Computed values

r2SCAN+rVV10 run on Immm K2PtS2(011) on Fm-3m SrF2(111) finished: ideal work of separation = 0.41 J/m², d_min (film–substrate) = 2.54 angstrom, interfacial dipole = -0.49 eV
r²SCAN run on GaN/a-Si0.5Ti0.5O1.22N0.52 interface (remark: a learned potential made the glass) finished: density of the dielectric = 2.801 g/cm3, insulator ε∞ = 3.777
r2SCAN+rVV10 with HSE06 band edges run on HfB2(10-11) contact on rhombohedral BaTiO3(11-20) (remark: this method failed a lab check: a barrier's change between two metals on one substrate) finished: barrier height ΦBn = 0.22 eV, barrier height ΦBp = 3.45 eV
r²SCAN run on a-HfO2 covered by Fe3Ga (remark: a learned potential made the glass) finished: Φm,vac (separated metal slab) = 4.398 eV, unrelaxed work of adhesion = 1.138 J/m²
r2SCAN+rVV10 run on Pnma PrScO3(101) on Fm-3m CaS(100) finished: ideal work of separation = 1.51 J/m², d_min (film–substrate) = 2.33 angstrom, interfacial dipole = -1.16 eV
r²SCAN run on Ga in place of Ge or Si at the interface of CoSi2(001) on Si0.5Ge0.5(001), 1.62×10¹⁴ per cm² (remark: another sort of site lies lower; an idealized interface; this method failed its lab check) finished: Schottky barrier height for electrons = 0.51 eV, p-type Schottky barrier height = 0.09 eV
r2SCAN with hybrid band edges run on 4H-SiC/a-Y0.7Ga0.3O0.91N0.39 interface (remark: a learned potential made the glass; this method failed a lab check: barrier for electrons) finished: conduction band offset (Y0.7Ga0.3O0.91N0.39 relative to 4H-SiC) = -0.15 eV
r²SCAN run on Ir3Ti on amorphous ZrO2 (remark: a learned potential made the glass) finished: Φm,vac (separated metal slab) = 4.354 eV, unrelaxed work of adhesion = 2.540 J/m²